First-principles data

Crystal & Symmetry & Method & Remark & Result \\
\hline
RbK2Au7 & #65 & r2SCAN & - & crystal density 9.47 g/cc; ΔE vs. competing phases 11 meV/atom; crystal binding energy relative to isolated atoms 2.95 eV atom⁻¹; D(EF) 0.20 per eV per atom \\
Mn2SiTe4 & #115 & r²SCAN+rVV10 & - & formation energy per atom -0.3 eV atom⁻¹ \\
ReO3-type titanium trifluoride & - & PBE & - & modulus of rigidity 44 GPa; tensile modulus 116 GPa \\
CsSrI2Cl & #62 & r²SCAN+rVV10 & - & calculated smallest direct gap 4.83 eV \\
CrF4 & Imm2 & r²SCAN+U & the magnetic order is undecided & magnetic moment 0.0 μB per atom \\
OsBeSi & I4mm & r2SCAN & - & magnetic moment 0.0 μB per atom \\
MgTi3N & #221 & PBE & - & crystal density 4.10 g/cc; ΔE vs. competing phases 80 meV/atom; crystal binding energy relative to isolated atoms 5.24 eV atom⁻¹; D(EF) 0.62 per eV per atom \\
Ga2Cr3O8 & #1 & r²SCAN+U & - & V/N 10 Å^3/atom \\